Simulation summary

| Crystal | Space group | Functional | Remark | Energy of mixing ΔE_mix (reference states: AgSb3Te4 and AgBi3Te4, both in space group I4/mmm) [meV per atom] |
|---|---|---|---|---|
| AgBiSb2Te4 | I4/mmm, tetragonal | BLYP | doubtful: it includes the strain energy of another functional's geometry | -1.243 |